DFT results

| crystal | case | theory | remark | result |
|---|---|---|---|---|
| α-cristobalite SiO2(101) with 4.9 single silanols per nm² | band of the O-H stretch of hydrogen-bonded OH bonded to Si (the lower in wavenumber of 2 such; one mode per cell) at the reacting site after the step O-H* + SiMe2(NMe2)2 → O-SiMe2(NMe2)* + HNMe2, 1.6 nm² cell | r²SCAN+rVV10 | not checked against measurements; the product may have lower forms | I_IR per cell (E ⊥ surface) 1200 km/mol |
| (0001) face of beta-Si3N4 carrying 6.0 NH2 sites and 6.0 NH sites per nm² | band of the rock of CH3 bonded to N (the highest in wavenumber of 3 such; 3 modes per cell) at the reacting site after the step N-H* + Hf(NMe2)4 → N-Hf(NMe2)3* + HNMe2, 1.5 nm² surface cell | PBEsol | not checked against measurements; the product may have lower forms | I_IR per cell (E ⊥ surface) 13 km/mol |
| hydroxylated (-111) face of monoclinic-phase HfO2 with singly coordinated OH at 2.3 nm⁻² and bridging OH at 2.3 nm⁻² | band of the bend of OH bonded to Hf (the higher in wavenumber of 2 such; one mode per cell) at the reacting site after the step O-H* + HfI4 → O-HfI3* + HI, 1.3 nm² surface cell | rev-vdW-DF2 | not checked against measurements; the product may have lower forms | I_IR per cell (E ⊥ surface) 0.8 km/mol |
| Ge(110) surface with all other sites capped by H | band of the symmetric Si-H stretch of SiH3 bonded to Ge (one mode per cell) at the reacting site before the step SiH3* → SiH* + H2(g) (at two bonded surface atoms (Ge-SiH3 and Ge-H)), 1.4 nm² surface cell | rev-vdW-DF2 | not checked against measurements | I_IR per cell (E ⊥ surface) 29 km/mol |
| bare silicon (001) surface with a 2×1 reconstruction | band of the Si-Cl stretch of Cl bonded to Si (one mode per cell) at the reacting site after the step SiH3Cl(g) → SiH2Cl* + H* (at the two atoms of one dimer (bare Si and bare Si)), 2.4 nm² surface cell | PBEsol | not checked against measurements; the product may have lower forms; rough, from few k-points | IR intensity per cell summed over both in-plane directions 68 km/mol |
| hydroxylated α-Al2O3(0001) (15.3 bridging OH/nm²) | band of the O-H stretch of weakly hydrogen-bonded OH bonded to two Al (the lower in wavenumber of 2 such; one mode per cell) at the reacting site after the step O-H* + SiMe2(NMe2)2 → O-SiMe2(NMe2)* + HNMe2, 1.4 nm² surface cell | PBEsol | not checked against measurements; the product may have lower forms | I_IR per cell (E ⊥ surface) 29 km/mol |